Calculated properties

1. SrPtAl [Pnma, no. 62], (001) face: r2SCAN meta-GGA work function Φ 2.51 eV
2. Tl<sub>2</sub>AlSe<sub>2</sub>Br [Cccm, no. 66], (110) face: r²SCAN+rVV10 surface energy σ 0.22 J/m2
3. strontium manganite [Pm-3m, no. 221], transition: Néel: r²SCAN+U fit to orders, Monte Carlo Néel temperature from energy mapping 159 K; vs observed: Néel temperature = 235 K (perovskite)
4. rucklidgeite (PbBi2Te4) [R-3m]: r²SCAN+rVV10 interlayer sliding barrier 2.88 meV Å⁻²
5. KLaTi<sub>2</sub>O<sub>6</sub> [Cmcm, no. 63]: r2SCAN meta-GGA computed bandgap 2.15 eV
6. SiO<sub>2</sub> with the STF topology at 284 K and 2.2 bar, pure xenon gas: VASP (rev-vdW-DF2) heat of adsorption 26.4 kJ/mol, intracrystalline transport barrier 1.55 RT
7. Na<sub>2</sub>Ca<sub>2</sub>Eu [P-3m1, no. 164]: r²SCAN+rVV10 formation energy per atom 0.03 eV per atom
8. Ce<sub>2</sub>MoN<sub>3</sub> [Immm, no. 71], (101) face: r²SCAN+rVV10 surface energy σ 1.92 J/m2
9. Zn<sub>3</sub>AsI<sub>3</sub> [Amm2, no. 38]: HSE06 hybrid DFT computed bandgap 2.33 eV
10. 1-µm-thick InP layer doped at 1 × 10¹⁵ cm⁻³: PBE bands matched to HSE06, with golden-rule ionisation and PBE phonon scattering in an energy-diffusion equation field required for a hole-initiated impact ionization coefficient of 10⁴/cm 0.392 MV/cm
11. Y<sub>3</sub>Te<sub>4</sub>F [C2/m, no. 12]: r²SCAN+rVV10 mass density 4.91 g/cm^3, E<sub>coh</sub> per atom 5.06 eV per atom
12. 1T-Nb<sub>2</sub>CS<sub>2</sub> [P-3m1, no. 164]: r²SCAN+rVV10 interlayer sliding barrier 1.58 meV Å⁻²
13. TlAlSe2 [C2/m]: HSE06+D3 formation energy per atom -0.81 eV per atom
14. thallium tin triiodide [Pnma, no. 62]: r²SCAN+rVV10 total magnetic moment per atom 0.00 μ_B/atom
15. Cu2O, doped with 10^15 cm⁻³ N, grown at 670 °C with anion share 0.4: HSE06 defect energies with PBEsol corrections (remark: an upper limit) log₁₀(compensating charge density/cm⁻³) 12
16. NdRh2Sb2 [P4/nmm], (001) surface: learned potential, on a structure that it relaxed and DFT didn't C adsorption energy from a machine-learned potential (geometry optimized with that potential, not DFT) 3.40 eV, E<sub>ads</sub> of CH<sub>3</sub> (MLIP energy and geometry, no DFT relaxation) 0.69 eV, adsorption energy difference (C minus CH<sub>3</sub>) from a machine-learning interatomic potential at its own optimized geometry without DFT reoptimization 2.71 eV